Within r²SCAN, BaC2 (P3121) is found to have a modulus of rigidity of 7 GPa and a modulus of elasticity of 21 GPa.
Within r²SCAN, triclinic GdGaAl₂₂Ge₆O₄₈ (P1, #1) is found to have a modulus of rigidity of 101 GPa and a modulus of elasticity of 258 GPa.
Fe2Co3Al (P-3m1) was studied in r²SCAN, where its modulus of rigidity equals 122 GPa and its modulus of elasticity equals 306 GPa.
Rb2Pd3Se4 (Fmmm) was studied in r²SCAN, where its modulus of rigidity equals 9 GPa and its modulus of elasticity equals 24 GPa.
Within r²SCAN, otavite (cadmium carbonate) (R-3c, #167) is found to have a modulus of rigidity of 36 GPa and a modulus of elasticity of 97 GPa.
Within r²SCAN+rVV10, tetragonal ordered Mg₀.₄Cd₀.₂Zn₀.₄Te (I-4m2, #119) is found to have a modulus of rigidity of 17 GPa and a modulus of elasticity of 44 GPa.
KSiAsTe (P21/c) was studied in r²SCAN, where its modulus of rigidity equals 11 GPa and its modulus of elasticity equals 27 GPa.
rhombohedral Co₁₆Si₁₅As (R3, #146) was studied in r²SCAN, where its modulus of rigidity equals 88 GPa and its modulus of elasticity equals 232 GPa.
monoclinic Sr₂₉Ac₂O₃₂ (C2/m, #12) was studied in r²SCAN, where its modulus of rigidity equals 55 GPa and its modulus of elasticity equals 137 GPa.
rhombohedral Ti₃Sn₂C₂ (R-3m, #166) was studied in r²SCAN, where its modulus of rigidity equals 82.6 GPa and its modulus of elasticity equals 207 GPa.
Within r²SCAN, hexagonal ZrMoC₂ (P6₃/mmc, #194) is found to have a modulus of rigidity of 194 GPa and a modulus of elasticity of 477 GPa.
Within r²SCAN, orthorhombic Sc₂TeS₂ (Fddd, #70) is found to have a modulus of rigidity of 33 GPa and a modulus of elasticity of 83 GPa.
Within GGA-PBEsol, hexagonal Tm₆ZnSb₂ (P-62m, #189) is found to have a modulus of rigidity of 37 GPa and a modulus of elasticity of 95 GPa.
Li2MgO2 (Ibca) was studied in r²SCAN, where its modulus of rigidity equals 55 GPa and its modulus of elasticity equals 138 GPa.
Within r²SCAN+U+rVV10, orthorhombic nickel selenite (NiSeO₃) (Pnma, #62) is found to have a modulus of rigidity of 69 GPa and a modulus of elasticity of 173 GPa.
Within r²SCAN, monoclinic SrLaZnSbO₆ (Pc, #7) is found to have a modulus of rigidity of 62 GPa and a modulus of elasticity of 163 GPa.
orthorhombic Zr₃Rh₄Si₄ (Immm, #71) was studied in r²SCAN, where its modulus of rigidity equals 96 GPa and its modulus of elasticity equals 248 GPa.
monoclinic MgZnBeTe₃ (Cc, #9) was studied in r²SCAN+rVV10, where its modulus of rigidity equals 23 GPa and its modulus of elasticity equals 61 GPa.
Within r²SCAN, orthorhombic Sc₁₂Co₄IrSn (Immm, #71) is found to have a modulus of rigidity of 44 GPa and a modulus of elasticity of 111 GPa.
orthorhombic Er₆Cu₂Al (Immm, #71) was studied in r²SCAN, where its modulus of rigidity equals 30 GPa and its modulus of elasticity equals 76 GPa.
Within r²SCAN, ThNiGe (P63/mmc) is found to have a modulus of rigidity of 43 GPa and a modulus of elasticity of 116 GPa.
trigonal PbCdTeO₆ (P312, #149) was studied in r²SCAN, where its modulus of rigidity equals 42 GPa and its modulus of elasticity equals 113 GPa.
Within r²SCAN, triclinic copper metavanadate (CuV₂O₆) (P-1, #2) is found to have a modulus of rigidity of 24 GPa and a modulus of elasticity of 60 GPa.
Within r²SCAN, monoclinic Mo₆Re (C2/m, #12) is found to have a modulus of rigidity of 126 GPa and a modulus of elasticity of 330 GPa.
orthorhombic zinc metavanadate (ZnV₂O₆) (Cmce, #64) was studied in r²SCAN, where its modulus of rigidity equals 34 GPa and its modulus of elasticity equals 83 GPa.
monoclinic CuAl₃O₆ (C2, #5) was studied in r²SCAN+U, where its modulus of rigidity equals 146 GPa and its modulus of elasticity equals 365 GPa.
Within r²SCAN, rhombohedral Gd₆Y₆Al₁₆Si₃O₄₈ (R3, #146) is found to have a modulus of rigidity of 101 GPa and a modulus of elasticity of 254 GPa.
Mg3Zn16AlO(OH)20F19 (P1) was studied in r²SCAN, where its modulus of rigidity equals 47 GPa and its modulus of elasticity equals 123 GPa.
Within r²SCAN, tetragonal Fe₅Co₄ (I4/mmm, #139) is found to have a modulus of rigidity of 112 GPa and a modulus of elasticity of 282 GPa.
Within r²SCAN, PtSnTe (Pca21) is found to have a modulus of rigidity of 60 GPa and a modulus of elasticity of 152 GPa.
Within r²SCAN+rVV10, rhombohedral ZrAl₈C₇ (R-3m, #166) is found to have a modulus of rigidity of 131 GPa and a modulus of elasticity of 316 GPa.
cubic Cs₂CaCdCl₆ (Fm-3m, #225) was studied in r²SCAN+rVV10, where its modulus of rigidity equals 17 GPa and its modulus of elasticity equals 44 GPa.